Computed values

Task: estimate the DFT-r2SCAN result for the Ta-Co-Rh-Ir compound Ta₂Co₄RhIr (P4/mmm, No. 123).
Answer: self-consistent r2SCAN anisotropy field 29.6 T, magnetic hardness parameter κ (self-consistent r2SCAN) 6.19, upper bound on the magnetic energy product calculated self-consistently with r²SCAN 30 kJ/m³ and r²SCAN-calculated μ_0M_s 0.39 T

Task: estimate the DFT-r2SCAN result for YCo2 (P63/mmc).
Answer: self-consistent r2SCAN anisotropy field 1.0 T, magnetic hardness parameter κ (self-consistent r2SCAN) 0.89, upper bound on the magnetic energy product calculated self-consistently with r²SCAN 78 kJ/m³ and r²SCAN-calculated μ_0M_s 0.63 T

Q: What does DFT-r2SCAN give for the Hf-Mn-Fe compound Hf₂MnFe₃ (P6₃/mmc, No. 194)?
A: The self-consistent r2SCAN anisotropy field is 3.2 T, the magnetic hardness parameter κ (self-consistent r2SCAN) is 1.30, the upper bound on the magnetic energy product calculated self-consistently with r²SCAN is 181 kJ/m³ and the r²SCAN-calculated μ_0M_s is 0.95 T.

Q: What does DFT-r2SCAN give for the Mn-Rh-Pt compound Mn₃RhPt₄ (Cmmm, No. 65)?
A: The self-consistent r2SCAN anisotropy field is 7.9 T, the magnetic hardness parameter κ (self-consistent r2SCAN) is 2.94, the upper bound on the magnetic energy product calculated self-consistently with r²SCAN is 42 kJ/m³ and the r²SCAN-calculated μ_0M_s is 0.46 T.